| formula | space group | theory | lowest q = 0 optical phonon frequency ν_opt (minus sign if imaginary) [cm⁻¹] |
|---|---|---|---|
| monoclinic Al4 As3 B1 Sb2 | No. 8 | GGA-PBEsol | 61.32 |
| tetragonal Rh1 Si1 Sr1 | No. 129 | HSE | 92.20 |